Calculated properties

gas-phase ion-pair formation e⁻ + Ta(allyl)Cl4 → TaCl4⁻ + allyl⁺ + e⁻ | r2SCAN-D4//ωB97X-D3(BJ) (remark: not checked against measurements; a ground state's spin is unsure) | thermochemical threshold energy at 0 K: 8.34 eV
the gas-phase dissociative ionization e⁻ + TaCl5(OH2) → TaCl5⁺ + H2O + 2 e⁻ | r2SCAN-D4//ωB97X-D3(BJ) (remark: not checked against measurements) | thermochemical threshold energy at 0 K: 10.79 eV
dissociative electron attachment to gas-phase SnHI₃ yielding I⁻ and SnHI₂ | CCSD(T)//ωB97X-D3(BJ) (remark: not checked against measurements) | thermochemical threshold energy at 0 K: -0.48 eV
gas-phase dissociative ionization e⁻ + IrCp(PF3) → Ir(PF3) + Cp⁺ + 2 e⁻ | ωB97M-V//ωB97X-D3(BJ) (remark: not checked against measurements; a ground state's spin is unsure) | thermochemical threshold energy at 0 K: 11.56 eV
dissociative electron attachment to gas-phase NbOCl₂ yielding O⁻ and NbCl₂ | B2GP-PLYP-D3(BJ)//ωB97X-D3(BJ) (remark: not checked against measurements) | thermochemical threshold energy at 0 K: 6.14 eV
gas-phase dissociative ionization e⁻ + MoCl(PMe3)2 → Mo(PMe3)2⁺ + Cl + 2 e⁻ | B2GP-PLYP-D3(BJ)//ωB97X-D3(BJ) (remark: not checked against measurements) | thermochemical threshold energy at 0 K: 8.99 eV
gas-phase ion-pair formation e⁻ + BHMeCl → BMeCl⁺ + H⁻ + e⁻ | r2SCAN-D4//ωB97X-D3(BJ) (remark: not checked against measurements) | thermochemical threshold energy at 0 K: 10.31 eV
the gas-phase dissociative electron attachment e⁻ + YCl3(C2H4) → YCl2(C2H4)⁻ + Cl | CCSD(T)//ωB97X-D3(BJ) (remark: not checked against measurements) | thermochemical threshold energy at 0 K: 3.01 eV
gas-phase negative ion formation via e⁻ + MnO₂F → MnO₂⁻ + F | B2GP-PLYP-D3(BJ)//ωB97X-D3(BJ) (remark: not checked against measurements; a ground state's spin is unsure; spin-contaminated) | thermochemical threshold energy at 0 K: 2.32 eV
the gas-phase dissociative ionization e⁻ + VOF3 → VOF2⁺ + F + 2 e⁻ | ωB97M-V//ωB97X-D3(BJ) (remark: not checked against measurements) | thermochemical threshold energy at 0 K: 15.25 eV
gas-phase dissociative ionization e⁻ + Mo(NtBu)2F2 → Mo(NtBu)F2⁺ + NtBu + 2 e⁻ | B2GP-PLYP-D3(BJ)//ωB97X-D3(BJ) (remark: not checked against measurements; the double hybrid and the other functionals disagree; spin-contaminated) | thermochemical threshold energy at 0 K: 12.95 eV
gas-phase dissociative electron attachment e⁻ + GeMeBr → GeMe + Br⁻ | ωB97M-V//ωB97X-D3(BJ) (remark: not checked against measurements) | thermochemical threshold energy at 0 K: 0.27 eV
the gas-phase dissociative electron attachment e⁻ + SbHCl → SbCl⁻ + H | PBE0-D3(BJ)//ωB97X-D3(BJ) (remark: not checked against measurements) | thermochemical threshold energy at 0 K: 0.96 eV
the gas-phase dissociative ionization e⁻ + WCl(OH) → WCl⁺ + OH + 2 e⁻ | PBE0-D3(BJ)//ωB97X-D3(BJ) (remark: not checked against measurements; a ground state's spin is unsure) | thermochemical threshold energy at 0 K: 12.71 eV
the gas-phase ion-pair formation e⁻ + CoEt(CO)3 → Co(CO)3⁻ + C2H5⁺ + e⁻ | r2SCAN-D4//ωB97X-D3(BJ) (remark: not checked against measurements; the double hybrid and the other functionals disagree) | thermochemical threshold energy at 0 K: 8.12 eV
gas-phase DEA pathway from Si(CF₃)Cl₂ to the fragment anion CF₃⁻ and its neutral counterpart SiCl₂ | ωB97M-V//ωB97X-D3(BJ) (remark: not checked against measurements) | thermochemical threshold energy at 0 K: -0.22 eV
I-atom loss on electron ionization of gaseous GeI₂ (products: GeI⁺ + I + 2 e⁻) | ωB97M-V//ωB97X-D3(BJ) (remark: not checked against measurements) | thermochemical threshold energy at 0 K: 9.76 eV
gas-phase electron-impact dissociative ionization AuCl(CO) + e⁻ → Cl⁺ + Au(CO) + 2e⁻ | CCSD(T)//ωB97X-D3(BJ) (remark: not checked against measurements) | thermochemical threshold energy at 0 K: 17.50 eV
gas-phase electron-impact dissociative ionization IrO₂(OH) + e⁻ → O⁺ + IrO(OH) + 2e⁻ | ωB97M-V//ωB97X-D3(BJ) (remark: not checked against measurements) | thermochemical threshold energy at 0 K: 18.07 eV
the gas-phase ion-pair formation e⁻ + NiCl2 → NiCl⁺ + Cl⁻ + e⁻ | r2SCAN-D4//ωB97X-D3(BJ) (remark: not checked against measurements) | thermochemical threshold energy at 0 K: 9.53 eV
gas-phase dissociative electron attachment e⁻ + Ru(CO)2(CNMe) → Ru(CO)2 + CNMe⁻ (as loosely held pieces), CNMe: methyl isocyanide | PBE0-D3(BJ)//ωB97X-D3(BJ) (remark: not checked against measurements) | thermochemical threshold energy at 0 K: 2.28 eV
dissociative electron attachment to gas-phase Si(O)H₂ yielding O⁻ and SiH₂ | ωB97M-V//ωB97X-D3(BJ) (remark: not checked against measurements) | thermochemical threshold energy at 0 K: 4.72 eV
gas-phase ion-pair formation e⁻ + HfEtCl → HfEt⁺ (rearranged) + Cl⁻ + e⁻ | r2SCAN-D4//ωB97X-D3(BJ) (remark: not checked against measurements; the spin-orbit correction may lower a closed shell slightly too much) | thermochemical threshold energy at 0 K: 7.94 eV
gas-phase ion-pair formation e⁻ + Mg(NMe2)(OH) → Mg(OH)⁺ + NMe2⁻ + e⁻ | B2GP-PLYP-D3(BJ)//ωB97X-D3(BJ) (remark: not checked against measurements) | thermochemical threshold energy at 0 K: 9.84 eV
gas-phase dissociative electron attachment e⁻ + HfCl3(NHtBu) → HfCl2(NHtBu) + Cl⁻ | r2SCAN-D4//ωB97X-D3(BJ) (remark: not checked against measurements) | thermochemical threshold energy at 0 K: 1.73 eV
dissociative electron attachment to gas-phase HfF₄(py) yielding F⁻ and HfF₃(py), py: pyridine | r2SCAN-D4//ωB97X-D3(BJ) (remark: not checked against measurements) | thermochemical threshold energy at 0 K: 3.17 eV
gas-phase dissociative ionization e⁻ + AlBr3(NHMe2) → AlBr2(NHMe2) + Br⁺ + 2 e⁻ | PBE0-D3(BJ)//ωB97X-D3(BJ) (remark: not checked against measurements) | thermochemical threshold energy at 0 K: 16.26 eV
the gas-phase dissociative electron attachment e⁻ + Nb(vinyl)F4 → Nb(vinyl)F3 + F⁻ | B2GP-PLYP-D3(BJ)//ωB97X-D3(BJ) (remark: not checked against measurements) | thermochemical threshold energy at 0 K: 2.01 eV
formation of the WCl₃(NH₂)⁺/Cl⁻ ion pair in electron collisions with free WCl₄(NH₂) molecules | ωB97M-V//ωB97X-D3(BJ) (remark: not checked against measurements) | thermochemical threshold energy at 0 K: 7.13 eV
gas-phase dissociative electron attachment e⁻ + Sn(tBu)(NMe2) → Sn(tBu) + NMe2⁻ | ωB97M-V//ωB97X-D3(BJ) (remark: not checked against measurements) | thermochemical threshold energy at 0 K: 2.16 eV
the gas-phase dissociative electron attachment e⁻ + CF3CF2CH3 → CH3CF2 + CF3⁻, parent molecule: 1,1,1,2,2-pentafluoropropane | B2GP-PLYP-D3(BJ)//ωB97X-D3(BJ) (remark: not checked against measurements) | thermochemical threshold energy at 0 K: 2.31 eV
gas-phase dissociative ionization e⁻ + GaCl2(OMe) → GaCl2⁺ + OCH3 + 2 e⁻ | ωB97M-V//ωB97X-D3(BJ) (remark: not checked against measurements) | thermochemical threshold energy at 0 K: 11.70 eV